{"formula": "Ti2W2C3", "sg": "C2/m, No. 12", "case": "(001) slab, d_slab = 10.3 Å", "xc": "hybrid DFT (HSE06)", "vacuum work function [eV]": 4.0}
{"formula": "In3Se", "sg": "R-3m, No. 166", "case": "(11-20) slab, d_slab = 7.8 Å", "xc": "DFT (r2SCAN)", "vacuum work function [eV]": 4.0}
{"formula": "ZrMoGe", "sg": "Pnma, No. 62", "case": "(001) slab, d_slab = 4.1 Å", "xc": "DFT (r2SCAN)", "vacuum work function [eV]": 4.3}
{"formula": "Ru2Ir3Co2", "sg": "C2/m", "case": "(100) surface, 13.0 Å film", "xc": "r²SCAN+rVV10", "vacuum work function [eV]": 4.8}
{"formula": "Ag2V3S6Te", "sg": "P-62m, No. 189", "case": "(10-10) slab, d_slab = 9.4 Å", "xc": "DFT (PBEsol)", "vacuum work function [eV]": 4.6}
{"formula": "Pt2Sn", "sg": "I4/mmm, No. 139", "case": "(100) slab, d_slab = 7.8 Å", "xc": "DFT (r2SCAN)", "vacuum work function [eV]": 4.8}
{"formula": "SrCa2Zn3", "sg": "P4/mmm, No. 123", "case": "(110) slab, d_slab = 10.4 Å", "xc": "r²SCAN+rVV10", "vacuum work function [eV]": 3.1}
{"formula": "ZrIr2Zn", "sg": "Fm-3m", "case": "(110) surface, 8.9 Å film", "xc": "HSE12+SOC", "vacuum work function [eV]": 4.4}
{"formula": "Nb3SiN", "sg": "Cmcm", "case": "(110) surface, 12.5 Å film", "xc": "r²SCAN+rVV10+SOC", "vacuum work function [eV]": 3.9}
{"formula": "Y4HfRh5", "sg": "P4/mmm", "case": "(110) surface, 9.4 Å film", "xc": "hybrid DFT (HSE06)", "vacuum work function [eV]": 3.6}
{"formula": "MgHfBi", "case": "(100) film, about 11 Å thick ({110} on the underlying tetragonal axes)", "xc": "BLYP", "vacuum work function [eV]": 3.6}
{"formula": "Y3Te2S2", "sg": "C2/m", "case": "(001) surface, 21.5 Å film", "xc": "DFT (r2SCAN)", "vacuum work function [eV]": 4.1}